Simulation summary

SrZrPd2 intermetallic [P4/mmm, #123], (1 1 0) surface plane, 7.2 Å film
functional: r2SCAN+SOC
remark: doubtful
density of states within about 0.2 eV of the Fermi energy: 0.641 states/eV per atom